First-principles data

We ran SevenNet-0 (machine-learned potential) on the Mo-V-Ru compound Mo4VRu in #123 and found that its modulus of rigidity (Hill average) is 25.66 GPa, its modulus of elasticity (Hill average) is 74.42 GPa, its c11 is 298.0 GPa, its c12 is 223.0 GPa, its c13 is 224.9 GPa and its c33 is 301.0 GPa. When Al1 In1 Mg1 S2 Se2 in #5 is calculated with PET-OMAD-S (machine-learned potential), the modulus of rigidity (Hill average) is 16.42 GPa, the modulus of elasticity (Hill average) is 42.26 GPa, the maximum phonon frequency at Γ (simulation cell) is 432.8 cm^-1, the energy of mixing ΔE_mix (reference states: MgInAlSe4 and MgInAlS4, both in space group I-4) is 2.290 meV atom⁻¹, the ν_H is 0.287 and the polycrystalline longitudinal sound velocity is 3.864 km/s. We ran MACE-MPA-0 (machine-learned potential) on Al2 As1 Bi1 In2 Sb2 in #42 and found that its modulus of rigidity (Hill average) is 18.62 GPa, its modulus of elasticity (Hill average) is 48.98 GPa, its ν_H is 0.316, its polycrystalline longitudinal sound velocity is 3.620 km/s, its shear sound speed (polycrystalline) is 1.879 km/s and its elastic-constant Debye temperature T_D is 197.4 K. We ran SevenNet-0 (machine-learned potential) on barium platinum tin silicide (BaPtSn2Si) in #107 and found that its modulus of rigidity (Hill average) is 16.93 GPa, its modulus of elasticity (Hill average) is 47.25 GPa, its c11 is 85.74 GPa, its c12 is 67.02 GPa, its c13 is 66.24 GPa and its c33 is 113.6 GPa. When Hf1 Na2 O6 S1 in #148 is calculated with PBEsol, the modulus of rigidity (Hill average) is 97.95 GPa, the modulus of elasticity (Hill average) is 247.6 GPa, the c11 is 318.7 GPa, the c12 is 111.3 GPa and the c13 is 102.7 GPa. When Ag2HfP2 in P-3m1 is calculated with PET-MAD-S 1.6 (machine-learned potential), the modulus of rigidity (Hill average) is 39.94 GPa, the modulus of elasticity (Hill average) is 106.8 GPa, the c11 is 163.7 GPa, the c12 is 96.58 GPa, the c13 is 82.73 GPa and the c33 is 140.2 GPa. We ran SevenNet-0 (machine-learned potential) on zirconium titanium hafnium nitride (Zr4TiHfN6) in #156 and found that its modulus of rigidity (Hill average) is 104.4 GPa, its modulus of elasticity (Hill average) is 276.9 GPa, its c11 is 400.9 GPa, its c12 is 192.6 GPa, its c13 is 212.4 GPa and its c33 is 355.7 GPa. We ran PET-OMat-S (machine-learned potential) on Zr3ScFe2Pd2 in I4mm (remark: doubtful: it relaxed to a cell whose proportions differ from the given one's by over 8%) and found that its modulus of rigidity (Hill average) is 35.95 GPa, its modulus of elasticity (Hill average) is 98.26 GPa, its maximum phonon frequency at Γ (simulation cell) is 240.4 cm^-1, its energy of mixing ΔE_mix (reference states: Zr2FePd and Sc2FePd, both in space group P4/mmm) is -7.848 meV atom⁻¹, its ν_H is 0.366 and its polycrystalline longitudinal sound velocity is 4.680 km/s. When lithium yttrium rhodium antimonide (LiYRhSb) in #216 is calculated with PET-MAD-S 1.6 (machine-learned potential), the modulus of rigidity (Hill average) is 37.33 GPa, the modulus of elasticity (Hill average) is 99.10 GPa, the c11 is 127.3 GPa, the c12 is 79.82 GPa, the c44 is 50.56 GPa and the ν_H is 0.327. When the Cu-Ga-Zn compound CuGaZn in #129 is calculated with PET-MAD-S 1.6 (machine-learned potential), the modulus of rigidity (Hill average) is 12.42 GPa, the modulus of elasticity (Hill average) is 35.49 GPa, the c11 is 102.3 GPa, the c12 is 70.68 GPa, the c13 is 76.59 GPa and the c33 is 98.60 GPa. We ran PET-OMat-S (machine-learned potential) on Pb1 S1 Se2 Te1 Zn3 in #8 and found that its modulus of rigidity (Hill average) is 15.33 GPa, its modulus of elasticity (Hill average) is 40.57 GPa, its maximum phonon frequency at Γ (simulation cell) is 257.6 cm^-1, its ν_H is 0.323, its polycrystalline longitudinal sound velocity is 3.239 km/s and its shear sound speed (polycrystalline) is 1.657 km/s. When Al1 As1 Ga2 Sb2 in #44 is calculated with PET-OMat-S (machine-learned potential), the modulus of rigidity (Hill average) is 31.20 GPa, the modulus of elasticity (Hill average) is 77.41 GPa, the ν_H is 0.240, the empirically predicted hardness H_V is 4.712 GPa, the polycrystalline longitudinal sound velocity is 4.347 km/s and the shear sound speed (polycrystalline) is 2.541 km/s. When strontium barium oxide (Sr5BaO6) in #12 is calculated with PET-MAD-S 1.6 (machine-learned potential), the modulus of rigidity (Hill average) is 54.88 GPa, the modulus of elasticity (Hill average) is 136.4 GPa, the ν_H is 0.243, the polycrystalline longitudinal sound velocity is 5.575 km/s, the shear sound speed (polycrystalline) is 3.248 km/s and the elastic-constant Debye temperature T_D is 410.4 K. We ran PET-OMAD-S (machine-learned potential) on In3 Na1 P2 S2 in #115 and found that its modulus of rigidity (Hill average) is 15.27 GPa, its modulus of elasticity (Hill average) is 41.24 GPa, its c11 is 86.78 GPa, its c12 is 18.39 GPa, its c13 is 35.43 GPa and its c33 is 62.39 GPa. We ran PBEsol on K3RbSeTe in R3m and found that its modulus of rigidity (Hill average) is 7.20 GPa, its modulus of elasticity (Hill average) is 18.65 GPa, its maximum phonon frequency at Γ (simulation cell) is 123.8 cm^-1, its energy of mixing ΔE_mix (reference states: Rb4SeTe and K4SeTe, both in space group R-3m) is 0.306 meV atom⁻¹, its ν_H is 0.295 and its polycrystalline longitudinal sound velocity is 3.020 km/s. When Bi1 Br1 Mg1 Se2 in #12 is calculated with PBEsol, the modulus of rigidity (Hill average) is 20.55 GPa, the modulus of elasticity (Hill average) is 51.59 GPa, the ν_H is 0.255, the polycrystalline longitudinal sound velocity is 3.211 km/s and the shear sound speed (polycrystalline) is 1.841 km/s.